First-principles data

Crystal	System	Functional	Smallest interatomic distance between non-bonded adsorbate H and surface Ru atoms [Å]	Largest-magnitude change in F-H bond length on adsorption (signed) [Å]
HF adsorbed on Ru(0001), with a full layer of H in fcc hollows	coverage 0.99 per nm², intact	r2SCAN+rVV10	2.98	0.007